Simulation summary

compound; case; theory; remark; initial-state O 1s binding-energy shift (relative to its element's mean in the defect-free film) [eV]; initial-state O 1s binding-energy shift (relative to the same atom without the defect) [eV]
glassy InGaZnO4; "O atom (bonded to 2 In and 2 Zn; 3.69 Å from the defect) at an O vacancy (charge +2; the missing O was bonded to 2 In, 1 Ga and 1 Zn; nearest metals Zn at 2.5 Å, In at 2.5 Å, Ga at 2.7 Å, In at 2.8 Å and Zn at 3.1 Å)"; r²SCAN; "not checked against measurements; a learned potential made the glass; without the cell's charged background, about 0.2 eV higher per unit of positive charge; with the core hole its sign may differ"; 0.08; 0.32